{"compound": "tetragonal Zn4Pt", "space_group": "I4/m, tetragonal", "method": "DFT-r2SCAN", "elastic constant C11 [GPa]": 187, "elastic constant C12 [GPa]": 102, "elastic constant C13 [GPa]": 117, "elastic constant C33 [GPa]": 169, "elastic constant C44 [GPa]": 76.0, "elastic constant C66 [GPa]": 69.0}
{"compound": "C12H12BiI3N2", "space_group": "P-1", "method": "r2SCAN+rVV10", "elastic constant C11 [GPa]": 36.5, "elastic constant C12 [GPa]": 22.6, "elastic constant C13 [GPa]": 2.0, "elastic constant C22 [GPa]": 40.3, "elastic constant C23 [GPa]": 3.7, "elastic constant C33 [GPa]": 12.0}
{"compound": "hexagonal GaPtZr", "space_group": "P-62m, hexagonal", "method": "DFT-r2SCAN", "elastic constant C11 [GPa]": 278, "elastic constant C12 [GPa]": 111, "elastic constant C13 [GPa]": 134, "elastic constant C33 [GPa]": 221, "elastic constant C44 [GPa]": 88.0}
{"compound": "ScWB4", "space_group": "Immm", "method": "DFT-r2SCAN", "elastic constant C44 [GPa]": 238, "elastic constant C55 [GPa]": 232, "elastic constant C66 [GPa]": 259}
{"compound": "monoclinic Mn3Zn3O8", "space_group": "C2/m, monoclinic", "method": "r2SCAN+U", "elastic constant C11 [GPa]": 281, "elastic constant C12 [GPa]": 137, "elastic constant C13 [GPa]": 112, "elastic constant C22 [GPa]": 271, "elastic constant C23 [GPa]": 121, "elastic constant C33 [GPa]": 304}
{"compound": "tetragonal GaPd3La2Si4", "space_group": "P-4m2, tetragonal", "method": "DFT-r2SCAN", "elastic constant C11 [GPa]": 189, "elastic constant C12 [GPa]": 70.1, "elastic constant C13 [GPa]": 97.3, "elastic constant C33 [GPa]": 173, "elastic constant C44 [GPa]": 57.6, "elastic constant C66 [GPa]": 41.6}
{"compound": "monoclinic Sn4Cu2Ba3", "space_group": "C2/m, monoclinic", "method": "DFT-r2SCAN", "elastic constant C11 [GPa]": 68.2, "elastic constant C12 [GPa]": 24.5, "elastic constant C13 [GPa]": 26.2, "elastic constant C22 [GPa]": 89.7, "elastic constant C23 [GPa]": 28.8, "elastic constant C33 [GPa]": 74.0}
{"compound": "orthorhombic La5P4Te", "space_group": "Immm, orthorhombic", "method": "r2SCAN+rVV10", "elastic constant C44 [GPa]": 30.3, "elastic constant C55 [GPa]": 73.8, "elastic constant C66 [GPa]": 31.1}
{"compound": "HfGeTe4", "space_group": "Cmc21", "method": "r2SCAN+rVV10", "elastic constant C11 [GPa]": 92.5, "elastic constant C12 [GPa]": 14.8, "elastic constant C13 [GPa]": 14.7, "elastic constant C22 [GPa]": 31.4, "elastic constant C23 [GPa]": 14.6, "elastic constant C33 [GPa]": 77.6}
{"compound": "tetragonal In2Ni9Ce", "space_group": "P4/mbm, tetragonal", "method": "DFT-r2SCAN", "elastic constant C11 [GPa]": 272, "elastic constant C12 [GPa]": 108, "elastic constant C13 [GPa]": 104, "elastic constant C33 [GPa]": 241, "elastic constant C44 [GPa]": 55.7, "elastic constant C66 [GPa]": 85.9}
{"compound": "monoclinic FeBiCaO5", "space_group": "P2_1/c, monoclinic", "method": "r2SCAN+U", "elastic constant C46 [GPa]": 9.9}
{"compound": "monoclinic CeLiO2", "space_group": "P2_1/c, monoclinic", "method": "r2SCAN+U", "elastic constant C46 [GPa]": 3.6}
{"compound": "triclinic SrAsF7", "space_group": "P-1, triclinic", "method": "DFT-r2SCAN", "elastic constant C11 [GPa]": 80.3, "elastic constant C12 [GPa]": 22.6, "elastic constant C13 [GPa]": 10.2, "elastic constant C22 [GPa]": 63.1, "elastic constant C23 [GPa]": 40.1, "elastic constant C33 [GPa]": 47.6}
{"compound": "SmTe3", "space_group": "Cmcm", "method": "r2SCAN+rVV10", "elastic constant C11 [GPa]": 104, "elastic constant C12 [GPa]": 13.1, "elastic constant C13 [GPa]": 66.4, "elastic constant C22 [GPa]": 58.6, "elastic constant C23 [GPa]": 12.6, "elastic constant C33 [GPa]": 106}
{"compound": "tetragonal GaFeRh2", "space_group": "P4/mmm, tetragonal", "method": "DFT-r2SCAN", "elastic constant C11 [GPa]": 262, "elastic constant C12 [GPa]": 208, "elastic constant C13 [GPa]": 175, "elastic constant C33 [GPa]": 309, "elastic constant C44 [GPa]": 110, "elastic constant C66 [GPa]": 122}
{"compound": "monoclinic molybdenum oxytrichloride", "space_group": "P2_1/c, monoclinic", "method": "r2SCAN+U+rVV10", "elastic constant C11 [GPa]": 24.0, "elastic constant C12 [GPa]": 4.2, "elastic constant C13 [GPa]": 6.1, "elastic constant C22 [GPa]": 28.5, "elastic constant C23 [GPa]": 11.4, "elastic constant C33 [GPa]": 44.3}
{"compound": "cubic TaIrBa2O6", "space_group": "Fm-3m, cubic", "method": "DFT-r2SCAN", "elastic constant C11 [GPa]": 367, "elastic constant C12 [GPa]": 98.7, "elastic constant C44 [GPa]": 77.2}
{"compound": "triclinic Ta4Mn2Zn3O16", "space_group": "P1, triclinic", "method": "r2SCAN+U", "elastic constant C11 [GPa]": 250, "elastic constant C12 [GPa]": 91.7, "elastic constant C13 [GPa]": 72.8, "elastic constant C22 [GPa]": 224, "elastic constant C23 [GPa]": 102, "elastic constant C33 [GPa]": 186}
{"compound": "Mn5Co3", "space_group": "Cmmm", "method": "DFT-r2SCAN", "elastic constant C11 [GPa]": 299, "elastic constant C12 [GPa]": 106, "elastic constant C13 [GPa]": 43.4, "elastic constant C22 [GPa]": 214, "elastic constant C23 [GPa]": 99.8, "elastic constant C33 [GPa]": 298}
{"compound": "monoclinic SnPt2O6", "space_group": "C2/m, monoclinic", "method": "r2SCAN+rVV10", "elastic constant C46 [GPa]": 52.2}
{"compound": "monoclinic Au4HfSc", "space_group": "C2/m, monoclinic", "method": "DFT-r2SCAN", "elastic constant C46 [GPa]": -11.9}
{"compound": "orthorhombic Cu3Ni", "space_group": "Pnma, orthorhombic", "method": "DFT-r2SCAN", "elastic constant C44 [GPa]": 50.5, "elastic constant C55 [GPa]": 61.9, "elastic constant C66 [GPa]": 52.3}
{"compound": "tetragonal RhMnYGe2", "space_group": "I-4m2, tetragonal", "method": "DFT-r2SCAN", "elastic constant C11 [GPa]": 195, "elastic constant C12 [GPa]": 80.2, "elastic constant C13 [GPa]": 82.4, "elastic constant C33 [GPa]": 207, "elastic constant C44 [GPa]": 70.4, "elastic constant C66 [GPa]": 69.0}
{"compound": "monoclinic ordered Rb0.5K0.5SbS2", "space_group": "C2, monoclinic", "method": "r2SCAN+rVV10", "elastic constant C44 [GPa]": 0.9, "elastic constant C55 [GPa]": 16.3, "elastic constant C66 [GPa]": 12.3, "elastic constant C15 [GPa]": -1.8, "elastic constant C25 [GPa]": 1.1, "elastic constant C35 [GPa]": -5.1}